First-principles data

Hg4 S1 Se1 Te6 Zn4 [#1], (001) plane strained biaxially by +3.6% by DFT (r2SCAN) -> lattice constant a 8.742 Å, lattice constant b 8.748 Å, lattice constant c 8.630 Å, density 6.462 g/cm³, mean distance to the nearest neighbour 2.619 Å, shortest distance from Se to its first shell of neighbours 2.510 Å